Calculated properties

HISS run on Ba5Ag in P4/mmm, (101) surface, 8.1 Å film finished: WF = 2.36 eV